First-principles data

Ni$_2$CoFe$_2$ in R$\bar{3}$m, (10$\bar{1}$1) face, 4.3 Å film / r²SCAN / specific surface energy 2.41 J m⁻²
InAg$_2$MgBa in I$\bar{4}$m2, (100) face, 4.5 Å film / r2SCAN+SOC (remark: doubtful: it includes the strain energy of another functional's geometry) / specific surface energy 0.70 J m⁻²
Ba3In2Ge4 in C2/m, (001) surface, 17.4 Å film / r²SCAN / specific surface energy 0.53 J m⁻²
Tl2MnCl2Br4 in I4/mmm, (101) surface, 11.4 Å film / HSE / specific surface energy 0.04 J m⁻²
La$_2$NSeF in C2/m, (010) face, 8.1 Å film / r²SCAN / specific surface energy 0.84 J m⁻²
RbLiCdS2 in C2/m, (010) surface, 6.3 Å film / PET-OMAD-S (machine-learned potential) / specific surface energy 0.44 J m⁻²
NbTi$_8$ in I4/mmm, (110) face, 6.1 Å film / r²SCAN / specific surface energy 1.78 J m⁻²
Ba2Pt2In in C2/c, (010) surface, 9.3 Å film / r2SCAN+D3(BJ)-ATM (remark: doubtful: it includes the strain energy of another functional's geometry) / specific surface energy 0.95 J m⁻²
RhTi$_2$ in I4/mmm, (001) face, 4.8 Å film / vdW-DF-C09 (remark: doubtful: it includes the strain energy of another functional's geometry) / specific surface energy 3.08 J m⁻²
Ga$_4$La$_9$ in I4/m, (101) face, 9.3 Å film / HSE12s (remark: doubtful: it includes the strain energy of another functional's geometry) / specific surface energy 0.85 J m⁻²
SnMg$_3$SrN$_4$ in Cm, (010) face, 3.4 Å film / WC (remark: doubtful: it includes the strain energy of another functional's geometry) / specific surface energy 1.46 J m⁻²
Ru$_5$V$_4$Zr in P4/mmm, (110) face, 8.4 Å film / HSE (remark: doubtful: it includes the strain energy of another functional's geometry) / specific surface energy 2.57 J m⁻²
ordered Mg$_{0.2}$Cd$_{0.8}$S in I$\bar{4}$m2, (100) face, 8.2 Å film / rSCAN (remark: doubtful: it includes the strain energy of another functional's geometry) / specific surface energy 0.49 J m⁻²
Ti2Ni2Sn in P42/mnm, (100) surface, 6.7 Å film / GGA-PBEsol / specific surface energy 2.11 J m⁻²
Ir$_3$Hf$_2$Mg in P4/mmm, (101) face, 12.0 Å film / PET-OMAD-S (machine-learned potential) / specific surface energy 2.42 J m⁻²
Sc3Se2S2 in C2/m, (001) surface, 6.4 Å film / DFT-LDA (remark: doubtful: it includes the strain energy of another functional's geometry) / specific surface energy 0.59 J m⁻²
CoTi$_6$S$_2$ in P$\bar{6}$2m, (10$\bar{1}$0) face, 17.3 Å film / GGA-PBEsol / specific surface energy 1.63 J m⁻²
In in P6$_3$/m, (0001) face, 9.8 Å film / PET-OMat-S (machine-learned potential) / specific surface energy 0.29 J m⁻²; vs observed: In (I4/mmm): mean surface energy = 0.63 J/m² (generally measured just below melting point)
MgZn3O4 in P21/m, (010) surface, 6.0 Å film / rigid-ion Morse (force field) (remark: doubtful: the cell isn't fully relaxed) / specific surface energy 1.94 J m⁻²
Mo$_3$V$_2$Ta$_3$ in Immm, (010) face, 4.5 Å film / r2SCAN+SOC (remark: doubtful: it includes the strain energy of another functional's geometry) / specific surface energy 2.85 J m⁻²
Rh$_5$Y$_4$Ca in P4/mmm, (110) face, 9.6 Å film / HSE12s (remark: doubtful: it includes the strain energy of another functional's geometry) / specific surface energy 1.32 J m⁻²
AuRu$_2$Ti$_3$ in P4/mmm, (110) face, 8.6 Å film / PET-OMat-S (machine-learned potential) / specific surface energy 1.86 J m⁻²
PtRh in P4/nmm, (100) face, 10.9 Å film / r2SCAN+SOC (remark: doubtful: it includes the strain energy of another functional's geometry) / specific surface energy 2.38 J m⁻²
YPtSn in P-62m, (10-10) surface, 6.4 Å film / SOGGA (remark: doubtful: it includes the strain energy of another functional's geometry) / specific surface energy 1.55 J m⁻²
Po in Pm-3m, (311) surface, 6.0 Å film / r2SCAN+D3(BJ) (remark: doubtful: it includes the strain energy of another functional's geometry) / specific surface energy 0.36 J m⁻²
Bi$_2$Mg$_2$Ba in I4/mmm, (101) face, 8.8 Å film / HISS (remark: doubtful: it includes the strain energy of another functional's geometry) / specific surface energy 0.47 J m⁻²
Ga$_2$Cu$_2$Y in P4/nmm, (100) face, 6.1 Å film / PET-OMat-S (machine-learned potential) / specific surface energy 1.24 J m⁻²
InNi$_2$Te in Pbcm, (100) face, 7.9 Å film / HSE12 (remark: doubtful: it includes the strain energy of another functional's geometry) / specific surface energy 1.28 J m⁻²
Pd4Au3Al in I4/mmm, (100) surface, 10.2 Å film / WC (remark: doubtful: it includes the strain energy of another functional's geometry) / specific surface energy 1.68 J m⁻²
Zn$_5$Sc$_4$Sr in P4/mmm, (110) face, 7.2 Å film / GGA-PBEsol / specific surface energy 1.16 J m⁻²
SrBaSeTe in R3m, (11$\bar{2}$0) face, 9.3 Å film / PET-OMAD-S (machine-learned potential) / specific surface energy 0.57 J m⁻²
WV$_2$Si$_6$ in C222, (001) face, 19.1 Å film / GGA-PBEsol / specific surface energy 2.38 J m⁻²